YFe4Ge2, (100) film, about 7 Å thick, with Si for the outermost Ge | BEEF-vdW | magnetic moment: 0.72 μ_B/atom
YMn2GeSi(100) surface (I4mm), 3.9 Å thin film | hybrid DFT (HSE06) | magnetic moment: 1.60 μ_B/atom
VPt3S4Se4 (Pm), sheet, 2-layer slab | vdW-DF | magnetic moment: 0.08 μ_B/atom
Nd2Cu2Cd (Cmmm) | PBEsol+SOC | magnetic moment: 1.46 μ_B/atom
KV2Br2Cl4 (C2) | DFT (LDA) | magnetic moment: 0.56 μ_B/atom
Ti4Zr2CoRh5 (I4/mmm) | HSE12 | magnetic moment: 0.08 μ_B/atom
Fe8Zn (I4/mmm) | DFT (PBEsol) | magnetic moment: 1.92 μ_B/atom
chromium diarsenide (CrAs2) (C2/m), (100)-oriented surface, 11.5 Å thin film | DFT (PBEsol) (remark: doubtful) | magnetic moment: 0.06 μ_B/atom
VMoF6(10-10) surface (R-3), 4.5 Å thin film | LDA+U | magnetic moment: 0.62 μ_B/atom
manganese(II) fluorosulfate (MnS2O6F2) (P-3), sheet, 3-layer slab | HISS | magnetic moment: 0.45 μ_B/atom
IrCo (P-3m1) | DFT (r2SCAN) | magnetic moment: 1.00 μ_B/atom
HfZrCoSi2(100) surface (I-4m2), 5.7 Å thin film | DFT (r2SCAN) | magnetic moment: 0.07 μ_B/atom